DFT results

| Crystal | Case | Method | Remark | Result |
|---|---|---|---|---|
| interstitial H in amorphous SnO2 | 156-atom sample no. 3, Fermi level at the conduction band minimum, against ½H2 | HISS | a learned potential made the glass; not checked against measurements; includes a lasting rearrangement of the glass | formation energy E_f at the most favorable site for OH with two neighboring trapped electrons at charge -1 0.09 eV |
| the reaction NiCl* → Ni* + Cl* on Ni-terminated δ-Ni2Si(100) (axes b < a < c) precovered with 15.3 Si per nm² | 1.05 nm² cell | rev-vdW-DF2 | this method puts whole depositions too far uphill; a bond is so stretched that an adsorbate may be little more than its pieces | ΔE_rxn (species adsorbed separately) -0.31 eV |